Task: estimate the DFT-r2SCAN result for Mg2HfIr2Ag (space group P-3m1).
Answer: volume 16 Å³/atom

Q: What does DFT-r2SCAN give for PtAu3H (space group R3m)?
A: The volume is 15 Å³/atom.

Q: What does DFT-r2SCAN give for BeAlAsTe (space group Pmn21)?
A: The volume is 23 Å³/atom.

Q: What does DFT-r2SCAN give for NaC6 (space group Immm)?
A: The volume is 11 Å³/atom.